DFT results

| Compound | Symmetry | Theory | Result | experiment |
|---|---|---|---|---|
| orthorhombic Ga$_2$SnO$_4$ | No. 40 | hybrid DFT (HSE06) | calculated minimum direct band gap 4.25 eV; ρ 5.05 g/cm^3; energy above the lowest-energy combination of other phases 51 meV atom⁻¹ | - |
| monoclinic B$_4$C | No. 8 | DFT (r2SCAN) | bulk modulus B$_0$ 246 GPa | B4C (R-3m): bulk modulus = 234.9 GPa (ceramic, 298 K, ultrasonic) |
| tetragonal Pd$_8$In$_2$S | No. 123 | DFT (r2SCAN) | bulk modulus B$_0$ 158 GPa | - |
| (001)-oriented tetragonal Tb$_2$AgZn surface | No. 123 | r2SCAN+rVV10 | γ$_{surf}$ 1.47 J m⁻² | - |
| tetragonal HfS | No. 129 | DFT (r2SCAN) | calculated band gap 0.00 eV | - |
| monoclinic Zr$_8$O$_2$N$_3$ | No. 12 | DFT (r2SCAN) | V/N 14.8 A^3/atom | - |
| rhombohedral CuAlP$_2$S$_6$ | No. 146 | r2SCAN+D4 | bulk modulus B$_0$ 36 GPa | - |
| orthorhombic BiCuTe$_2$ | No. 62 | r2SCAN+rVV10 | shear modulus 19 GPa; Young's modulus E 49 GPa | - |